Calculated properties

Task: estimate the ωB97M-V//ωB97X-D3(BJ) result for the gas-phase ion-pair formation e⁻ + MnCp(C2H4)(CO)2 → Mn(C2H4)(CO)2⁺ + Cp⁻ + e⁻ (remark: not checked against measurements; the double hybrid and the other functionals disagree).
Answer: 0 K thermochemical threshold energy 7.93 eV

Q: What does CCSD(T)//ωB97X-D3(BJ) give for electron-impact ion-pair formation from the gas-phase SiCl₂–pyridine adduct, giving SiCl₂⁻ and the pyridine radical cation with the electron scattered (py: pyridine) (remark: not checked against measurements)?
A: The 0 K thermochemical threshold energy is 9.06 eV.

Q: What does PBE0-D3(BJ)//ωB97X-D3(BJ) give for the gas-phase dissociative electron attachment e⁻ + BMe2(OPh) → BMe2 + OPh⁻ (remark: not checked against measurements)?
A: The 0 K thermochemical threshold energy is 2.70 eV.

Q: What does CCSD(T)//ωB97X-D3(BJ) give for the gas-phase dissociative ionization e⁻ + GeCl2(OEt) → GeCl2 + OEt⁺ (rearranged) + 2 e⁻ (remark: not checked against measurements)?
A: The 0 K thermochemical threshold energy is 8.08 eV.

Q: What does CCSD(T)//ωB97X-D3(BJ) give for the gas-phase dissociative ionization e⁻ + SnMe2(iPr) → SnMe2⁺ + iPr + 2 e⁻ (remark: not checked against measurements)?
A: The 0 K thermochemical threshold energy is 9.15 eV.

Q: What does r2SCAN-D4//ωB97X-D3(BJ) give for the gas-phase dissociative electron attachment e⁻ + Hf(NHMe)(NMe2)3 → Hf(NHMe)(NMe2)2⁻ + NMe2 (remark: not checked against measurements)?
A: The 0 K thermochemical threshold energy is 3.74 eV.

Task: estimate the ωB97M-V//ωB97X-D3(BJ) result for the gas-phase dissociative ionization e⁻ + BCl2(hmds) → BCl2 + hmds⁺ (rearranged) + 2 e⁻ (hmds: bis(trimethylsilyl)amido) (remark: not checked against measurements).
Answer: 0 K thermochemical threshold energy 11.29 eV

Q: What does PBE0-D3(BJ)//ωB97X-D3(BJ) give for the gas-phase dissociative electron attachment e⁻ + MnCp(CO)(PF3) → MnCp(CO) + PF3⁻ (remark: not checked against measurements; a ground state's spin is unsure)?
A: The 0 K thermochemical threshold energy is 1.07 eV.

Q: What does PBE0-D3(BJ)//ωB97X-D3(BJ) give for the gas-phase dissociative electron attachment e⁻ + GaMe2(iPr-amd) → GaMe(iPr-amd) + CH3⁻ (iPr-amd: N,N'-diisopropylacetamidinato) (remark: not checked against measurements)?
A: The 0 K thermochemical threshold energy is 3.32 eV.

Task: estimate the PBE0-D3(BJ)//ωB97X-D3(BJ) result for the gas-phase dissociative ionization e⁻ + Mg(EtCp)(OH) → Mg(EtCp) + OH⁺ + 2 e⁻ (remark: not checked against measurements).
Answer: 0 K thermochemical threshold energy 17.40 eV

Task: estimate the ωB97M-V//ωB97X-D3(BJ) result for the gas-phase dissociative ionization e⁻ + MgCpPh → MgCp + Ph⁺ + 2 e⁻ (remark: not checked against measurements).
Answer: 0 K thermochemical threshold energy 11.35 eV

Q: What does PBE0-D3(BJ)//ωB97X-D3(BJ) give for the gas-phase dissociative ionization e⁻ + MgCp(SMe) → MgCp + SMe⁺ (rearranged) + 2 e⁻ (remark: not checked against measurements)?
A: The 0 K thermochemical threshold energy is 11.14 eV.

Task: estimate the ωB97M-V//ωB97X-D3(BJ) result for the gas-phase dissociative ionization e⁻ + SiCl3(iPr-amd) → SiCl2(iPr-amd) + Cl⁺ + 2 e⁻ (iPr-amd: N,N'-diisopropylacetamidinato) (remark: not checked against measurements).
Answer: 0 K thermochemical threshold energy 17.59 eV

Q: What does CCSD(T)//ωB97X-D3(BJ) give for the gas-phase dissociative ionization e⁻ + InCl3(NHMe2) → InCl2(NHMe2)⁺ + Cl + 2 e⁻ (remark: not checked against measurements)?
A: The 0 K thermochemical threshold energy is 10.84 eV.

Task: estimate the PBE0-D3(BJ)//ωB97X-D3(BJ) result for the gas-phase dissociative ionization e⁻ + CrO2(OEt)2 → CrO2(OEt) + OEt⁺ (rearranged) + 2 e⁻ (remark: not checked against measurements; the double hybrid and the other functionals disagree).
Answer: 0 K thermochemical threshold energy 9.23 eV

Task: estimate the r2SCAN-D4//ωB97X-D3(BJ) result for the gas-phase dissociative electron attachment e⁻ + Ti(NMe2)3(O2CH) → Ti(NMe2)2(O2CH) + NMe2⁻ (remark: not checked against measurements).
Answer: 0 K thermochemical threshold energy 2.63 eV

Task: estimate the B2GP-PLYP-D3(BJ)//ωB97X-D3(BJ) result for the gas-phase ion-pair formation e⁻ + GaCl2(hfac) → GaCl(hfac)⁺ + Cl⁻ + e⁻ (hfac: hexafluoroacetylacetonato) (remark: not checked against measurements).
Answer: 0 K thermochemical threshold energy 8.13 eV

Task: estimate the B2GP-PLYP-D3(BJ)//ωB97X-D3(BJ) result for the gas-phase dissociative ionization e⁻ + VCl3(NEt2) → VCl3 + NEt2⁺ (rearranged) + 2 e⁻ (remark: not checked against measurements; spin-contaminated).
Answer: 0 K thermochemical threshold energy 7.37 eV

Q: What does CCSD(T)//ωB97X-D3(BJ) give for the gas-phase dissociative electron attachment e⁻ + Se(OH)(OtBu) → Se(OH) + OtBu⁻ (remark: not checked against measurements)?
A: The 0 K thermochemical threshold energy is 0.72 eV.

Task: estimate the r2SCAN-D4//ωB97X-D3(BJ) result for the gas-phase dissociative ionization e⁻ + Hf(NMe2)2(OH) → Hf(NMe2)(OH) + NMe2⁺ (rearranged) + 2 e⁻ (remark: not checked against measurements).
Answer: 0 K thermochemical threshold energy 9.99 eV

Task: estimate the r2SCAN-D4//ωB97X-D3(BJ) result for the gas-phase dissociative electron attachment e⁻ + Nb(tBu)Cl4 → Nb(tBu)Cl3⁻ (rearranged) + Cl (remark: not checked against measurements).
Answer: 0 K thermochemical threshold energy 1.23 eV

Q: What does r2SCAN-D4//ωB97X-D3(BJ) give for the gas-phase dissociative electron attachment e⁻ + BH(iPr)2 → BH(iPr)⁻ + iPr (remark: not checked against measurements; a ground state's spin is unsure)?
A: The 0 K thermochemical threshold energy is 3.61 eV.

Task: estimate the CCSD(T)//ωB97X-D3(BJ) result for the gas-phase dissociative electron attachment e⁻ + Mg(OH)(OtBu) → Mg(OtBu) + OH⁻ (remark: not checked against measurements).
Answer: 0 K thermochemical threshold energy 2.92 eV

Task: estimate the CCSD(T)//ωB97X-D3(BJ) result for the gas-phase reaction e + Fe(CO)(NO)₂ → NO⁺ + Fe(CO)(NO) + 2e (remark: not checked against measurements).
Answer: 0 K thermochemical threshold energy 11.19 eV

Task: estimate the r2SCAN-D4//ωB97X-D3(BJ) result for the gas-phase electron-impact reaction e + Co(SiH₃)(CO)₄ → Co(SiH₃)(CO)₃⁺ + CO + 2e with rearrangement of the cation (remark: not checked against measurements; the double hybrid and the other functionals disagree).
Answer: 0 K thermochemical threshold energy 9.73 eV

Q: What does CCSD(T)//ωB97X-D3(BJ) give for the gas-phase dissociative electron attachment e⁻ + PdCpF → PdF + Cp⁻ (remark: not checked against measurements; a ground state's spin is unsure)?
A: The 0 K thermochemical threshold energy is 0.64 eV.

Q: What does ωB97M-V//ωB97X-D3(BJ) give for the gas-phase ion-pair formation e⁻ + YEt2(NH2) → YEt(NH2)⁺ (rearranged) + C2H5⁻ + e⁻ (remark: not checked against measurements)?
A: The 0 K thermochemical threshold energy is 8.23 eV.

Q: What does CCSD(T)//ωB97X-D3(BJ) give for the gas-phase dissociative ionization e⁻ + YCl3(OMe2) → YCl3 + Me2O⁺ + 2 e⁻ (remark: not checked against measurements)?
A: The 0 K thermochemical threshold energy is 11.41 eV.

Q: What does ωB97M-V//ωB97X-D3(BJ) give for the gas-phase ion-pair formation e⁻ + CoCp(NMe3) → Co(NMe3)⁺ + Cp⁻ + e⁻ (remark: not checked against measurements)?
A: The 0 K thermochemical threshold energy is 7.35 eV.

Task: estimate the PBE0-D3(BJ)//ωB97X-D3(BJ) result for the gas-phase dissociative ionization e⁻ + Hf(OMe)4(SMe2) → Hf(OMe)3(SMe2)⁺ + OCH3 + 2 e⁻ (remark: not checked against measurements).
Answer: 0 K thermochemical threshold energy 9.02 eV

Q: What does PBE0-D3(BJ)//ωB97X-D3(BJ) give for the THF-loss channel leading to W(CO)₄⁻ in gas-phase DEA to W(CO)₄·THF (thf: tetrahydrofuran) (remark: not checked against measurements)?
A: The 0 K thermochemical threshold energy is -0.50 eV.

Task: estimate the r2SCAN-D4//ωB97X-D3(BJ) result for the gas-phase dissociative ionization e⁻ + Mn(OH)(acac) → Mn(acac)⁺ + OH + 2 e⁻ (acac: acetylacetonato) (remark: not checked against measurements).
Answer: 0 K thermochemical threshold energy 10.53 eV